First-principles data

r2SCAN+U+rVV10 run on CoSiC4O4F3 in Cmce finished: occupation n_3d per Co atom = 7.9, normalized first moment of the occupied Co 3d projected density of states about the VBM = -2.03 eV, occupation n_3p per Si atom = 1.1, normalized first moment of the occupied Si 3p projected density of states about the VBM = -4.98 eV, occupation n_2p per C atom = 2.2, normalized first moment of the occupied C 2p projected density of states about the VBM = -5.47 eV
r²SCAN run on LiPuIr in P4/nmm finished: occupation n_6d per Pu atom = 2.6, mean energy of the filled plutonium 6d states measured from the Fermi level = -2.68 eV, occupation n_5f per Pu atom = 5.2, mean energy of the filled plutonium 5f states measured from the Fermi level = -1.34 eV, occupation n_5d per Ir atom = 8.0, mean energy of the filled iridium 5d states measured from the Fermi level = -2.71 eV